Task: estimate the r2SCAN+rVV10 result for C11H10CuN4O5 (space group P-1, triclinic).
Answer: magnetic moment 0.00 μ_B/atom

Q: What does r2SCAN+U give for Cr3TeO8 (space group P6_3mc, hexagonal)?
A: The m_e* is 6.20 m₀.

Task: estimate the r2SCAN shifted to the HSE06 gap result for ZrAl2Y2Ba5O13 (space group P6_3/mmc, hexagonal).
Answer: threshold energy for direct absorption of 1 per micrometer 4.37 eV, calculated absorption threshold measured from the band-gap energy 0.43 eV, threshold energy for direct absorption of 10 per micrometer 6.15 eV, absorption coefficient at 589 nm from direct transitions 0.00 per μm and ideal solar conversion efficiency of a 0.5 micron thick PV cell without phonon-assisted absorption 0.0 %

Task: estimate the r2SCAN + SOC result for Ca11Si9As16 (space group P1, triclinic).
Answer: VB spin splitting 33 meV and conduction-electron spin splitting 9 meV

Task: estimate the DFT (r2SCAN) result for Sn2IrLa4 (space group C2/m, monoclinic) (remark: metallic, and in good metals electrons carry most of the heat).
Answer: Pugh's ratio B/G 2.30, longitudinal speed of sound 3.41 km/s, transverse acoustic velocity 1.79 km/s, Debye-averaged speed of sound 2.00 km/s, Debye temperature (Θ_D) 189 K and amorphous limit of the lattice thermal conductivity 0.39 W/(m K)

Q: What does DFT (r2SCAN) give for AgLa2Ba (space group P4mm, tetragonal)?
A: The CIELAB lightness L* is 81, the CIE 1976 a* coordinate is 1, the CIE 1976 b* coordinate is 5 and the C* (CIELAB color) is 5.

Q: What does DFT (r2SCAN) give for A15 Nb3Sb?
A: The reflectance at 450 nm is 56 %, the reflectance at 550 nm is 58 %, the reflectance at 633 nm is 56 % and the reflectance at 650 nm is 56 %.

Q: What does DFT (r2SCAN) give for ZnNiMg14 (space group P-6m2, hexagonal)?
A: The Fermi-level density of states is 0.33 per eV per atom.

Q: What does DFT (r2SCAN) give for GaRuHf (space group P-62m, hexagonal)?
A: The position of the reflectivity dip is 520 nm and the reflectance R(λ_dip) is 48 %.

Q: What does r2SCAN+rVV10 give for Y6Ge2AsTe3 (space group C2/m, monoclinic)?
A: The visible light transmission (VLT) through a 10 nm film is 42 %, the hyperbolic spectral bandwidth Δ(ħω) is 0.00 eV and the interband ε_2 averaged over 800–2500 nm is 3.3.

Q: What does r2SCAN+rVV10 give for Hg3ZrS2Cl6 (space group P-3m1)?
A: The m*_DOS (electrons) is 2.7 m₀, the effective DOS N_c (T = 300 K) is 1.1e+20 cm⁻³, the CB1–CB2 separation is 0.47 eV, the effective mass (holes) is 1.7 m₀, the hole density-of-states effective mass is 4.1 m₀ and the valence-band effective DOS at room temperature is 2.1e+20 cm⁻³.

Task: estimate the DFT (r2SCAN) result for NaFr2AsO4 (space group P2_1/m, monoclinic).
Answer: energy above the convex hull 0.0 meV/atom, mass per unit volume 6.23 g/cm^3 and ΔH_f (incl. SOC) -1.833 eV atom⁻¹

Task: estimate the r2SCAN+rVV10 shifted to the HSE06 gap result for In2Ba5As6 (space group Pbam, orthorhombic).
Answer: RI at 589 nm (along a) 3.30, b-axis refractive index at 589 nm 3.57 and refractive index n_c at 589 nm 3.29

Q: What does DFT (r2SCAN) give for SrRh6Ge3Si (space group P-6m2)?
A: The Si 3p electron count per atom (filled states) is 2.6 and the DOS-weighted average of E − E_F over occupied Si 3p states is -4.54 eV.

Task: estimate the DFT (r2SCAN) result for FeCa2N2 (space group C2/m, monoclinic).
Answer: effective electron mass in the b direction 0.45 m₀, effective electron mass at 14° to the ab-plane normal 3.7 m₀ and effective mass m_n* for electrons 14° away from the a axis 5.4 m₀

Task: estimate the DFT (r2SCAN) result for NiFe2 (space group Cmcm, orthorhombic).
Answer: Fe 3d electron count per atom (filled states) 6.7, DOS-weighted average of E − E_F over occupied Fe 3d states -3.07 eV, Ni 3d electron count per atom (filled states) 8.8 and DOS-weighted average of E − E_F over occupied Ni 3d states -2.77 eV

Task: estimate the hybrid DFT (HSE06) result for Er2TbCs3S6 (space group C2/m, monoclinic) (remark: 4f levels left out).
Answer: calculated minimum direct band gap 3.36 eV

Q: What does r2SCAN+rVV10 shifted to the HSE06 gap give for C6H5N2NaO6 (space group C2, monoclinic)?
A: The calculated absorption threshold measured from the band-gap energy is 0.18 eV, the threshold energy for direct absorption of 10 per micrometer is 2.73 eV, the absorption coefficient at 589 nm from direct transitions is 0.00 per μm and the ideal solar conversion efficiency of a 0.5 micron thick PV cell without phonon-assisted absorption is 7.7 %.

Task: estimate the DFT (r2SCAN) result for Ru4CaB4 (space group P4_2/nmc, tetragonal).
Answer: electric field gradient V_zz at Ca -0.87 ×10²¹ V/m², η of the EFG at Ca 0.00, Ca quadrupolar coupling constant C_Q (absolute value) 0.862 MHz, highest-frequency Ca NQR line 0.185 MHz, electric field gradient V_zz at Ru -9.75 ×10²¹ V/m² and η of the EFG at Ru 0.01

Q: What does DFT (r2SCAN) give for Sn4Cu4Zr3 (space group Immm, orthorhombic)?
A: The volume per atom is 18.6 Å^3/atom.

Task: estimate the DFT (r2SCAN) result for YCoBC (space group P4/nmm).
Answer: resistivity × MFP, worst axis 54.9 ×10⁻¹⁶ Ω m²

Task: estimate the DFT (r2SCAN) result for InSrNa2F8 (space group Pmmm, orthorhombic).
Answer: ΔE_f -2.94 eV atom⁻¹

Task: estimate the r2SCAN shifted to the HSE06 gap result for CdPtP2O8 (space group C2/m, monoclinic).
Answer: refractive index at 589 nm for light polarized at 30° to a 1.94, b-axis refractive index at 589 nm 1.98 and n(589 nm) at 30° from c 2.05

Task: estimate the hybrid DFT (HSE06) result for BiInSr (space group P3m1, trigonal).
Answer: calculated minimum direct band gap 0.66 eV and calculated electronic band gap E_g with SOC included 0.00 eV